DFT results

HSE06 gives the (001) surface of SrGeSe3 [C2/m] (4.7 Å film) an EA of 3.20 eV.

r²SCAN predicts that a neutral vacant Ag site (next to 4 Ag, 2 Mo and 6 W) in orthorhombic WMoIrAg [No. 25] (calculated in a cell of 32 atoms) has a D(E) averaged from about 0.4 eV below to about 0.4 eV above EF of 0.741 states/eV per atom.

r²SCAN predicts that a neutral Ca vacancy in CaHfO3 [Imma] (30-atom cell) has an average nearest-neighbor outward relaxation at the defect site of 0.179 angstrom and a maximum atomic displacement in the host lattice of 0.190 angstrom.

GW (G0W0@r²SCAN) predicts that rhombohedral VMoF6 [No. 148] has a computed max. energy gap near EF of 2.040 eV and a computed E_LUMO − E_HOMO of 2.040 eV.

LDA gives a Mg atom occupying a Ca lattice site (site 2 of 2) in two-layer pseudowollastonite (calcium metasilicate) (1/6 substitution) (remark: doubtful: it includes the strain energy of another functional's geometry) a substitution energy E_sub of 1.83 eV.

r²SCAN gives Sr3HfRu2O9 [P-3m1] a D(E) averaged from about 0.4 eV below to about 0.4 eV above EF of 0.149 states/eV per atom, an electron spin polarization in an energy window around EF of -92.45 % and a maximum atom-resolved spin moment of 1.421 Bohr magnetons.

PBEsol predicts that Ru2CuAl3 [P4/mmm] has an elastic constant C33 of 316.3 GPa, an elastic constant C44 of 106.8 GPa, a νH of 0.261, a longitudinal wave speed cL in a polycrystal of 6.600 km/s, a transverse acoustic velocity vT in polycrystalline form of 3.752 km/s and a Debye temperature (elastic) of 526.5 K.

HSE12s+SOC gives an atomically thin sheet of monoclinic TaWReS6 [No. 8] (layer count 3) a computed lowest direct bandgap of 1.391 eV.

HSE06 predicts that triclinic Rh3Al2Pt22 [No. 1] (near configuration) (remark: doubtful: it includes the strain energy of another functional's geometry) has a pair interaction energy (negative = attractive) of 0.254 eV.

HSE12s predicts that hexagonal Cs2Mo3As3 [No. 187] has a D(E) averaged from about 0.4 eV below to about 0.4 eV above EF of 0.369 states/eV per atom.

HISS+SOC gives a (11-20)-oriented trigonal HgBiAs surface [No. 156] (thickness t = 8.2 Å) a computed band gap of 0.90 eV.

HSE06 gives a (100)-oriented tetragonal K2CdGeSe4 surface [No. 82] (thickness t = 7.5 Å) a computed band gap of 2.39 eV.

r²SCAN gives a Zr atom occupying a La lattice site (20-fold site) in rhombohedral La3Pt8Ni [No. 166] (1/12 substitution) a D(E) averaged from about 0.4 eV below to about 0.4 eV above EF of 0.635 states/eV per atom.

vdW-DF-cx predicts that a (100)-oriented tetragonal TiSiSb surface [No. 129] (thickness t = 9.0 Å) (remark: doubtful: the k-mesh, or the interpolation on it, may be too coarse) has a D(E) averaged from about 0.2 eV below to about 0.2 eV above EF of 0.727 states/eV per atom.

HISS predicts that a Ta atom occupying a Hf lattice site (site 3 of 4) in monoclinic ordered HfS0.25Se1.75 [No. 6] (1/8 substitution) (remark: doubtful: the moment doesn't fit the electron count, so bands are partly filled on this k-mesh) has a computed max. energy gap near EF of 0.819 eV, a computed E_LUMO − E_HOMO of 0.000 eV, a net spin magnetisation per cell of 0.501 Bohr magnetons and a maximum atom-resolved spin moment of 0.221 Bohr magnetons.

SevenNet-l3i5 (machine-learned potential) gives tetragonal AuCu4Zn4 [No. 139] an elastic constant C44 of 14.55 GPa, a νH of 0.433, a longitudinal wave speed cL in a polycrystal of 3.835 km/s, a transverse acoustic velocity vT in polycrystalline form of 1.319 km/s and a Debye temperature (elastic) of 186.9 K.

vdW-DF2 predicts that a neutral Ca antisite on the Zn site in orthorhombic Ca2Ni2Zn [No. 71] (calculated in a cell of 40 atoms) has a D(E) averaged from about 0.4 eV below to about 0.4 eV above EF of 0.515 states/eV per atom.

HSE06 predicts that a neutral native Ba interstitial in hexagonal BaPdP [No. 187] (24-atom supercell, referenced to the pure elements) (remark: doubtful: it includes the strain energy of another functional's geometry) has a ΔEf of 1.96 eV.

HSE06 predicts that a neutral Ge antisite on the Si site (next to 4 Sn) in monoclinic ordered Sn0.5Ge0.1Si0.4 [No. 8] (calculated in a cell of 30 atoms) has a computed max. energy gap near EF of 0.808 eV and a computed E_LUMO − E_HOMO of 0.808 eV.

r²SCAN predicts that the (001) surface of HfB [Cmcm] (6.4 Å film) has an average distance from each atom to its closest neighbor of 2.099 angstrom, a film thickness (nucleus to nucleus) of 4.944 angstrom and a minimum distance between any two atoms of 1.783 angstrom.

r²SCAN+D3(BJ) predicts that a La atom occupying a Hf lattice site (site 2 of 2) in trigonal Hf2TaSnS8 [No. 156] (1/8 substitution) has a substitution energy E_sub of 1.87 eV.

PBEsol predicts that trigonal V18CuNi2P3 [No. 143] has a mean atomic volume of 12.2 Å3/atom.

HSE06 predicts that N substituting for S (site 1 of 6) in Cd7ZnS8 [Amm2] (1 in 16) has a computed max. energy gap near EF of 1.934 eV and a computed E_LUMO − E_HOMO of 0.000 eV.

r²SCAN+rVV10 gives the (100) surface of SrCoSi [P4/nmm] (5.8 Å film) a D(E) averaged from about 0.2 eV below to about 0.2 eV above EF of 0.739 states/eV per atom.